orthorhombic Nb5 Ru6 Ta1 (space group Immm) by MACE-MPA-0 (machine-learned potential) => volume 16.2 Å³ per atom
cubic La3 Li3 Sb4 (space group I-43d) by MACE-MPA-0 (machine-learned potential) => shear modulus (Hill average) 27.54 GPa, Young's modulus (Hill average) 66.85 GPa, elastic constant C11 77.67 GPa, elastic constant C12 19.54 GPa, elastic constant C44 26.56 GPa, highest zone-centre vibration of the computed cell 394.9 cm⁻¹
tetragonal Au1 Pd2 Zn1 (space group P4/mmm), neutral Pd on the Zn site, supercell of 32 atoms by DFT (r2SCAN) => density of states within about 0.4 eV of the Fermi level 0.302 states/eV per atom
(110) tetragonal O2 Ta1 surface (space group I4<sub>1</sub>/a), 3.4-Å-thick slab by DFT (r2SCAN) => mean distance to the nearest neighbour 1.939 Å, distance between the film's outermost nuclei 2.516 Å, shortest distance between two atoms 1.885 Å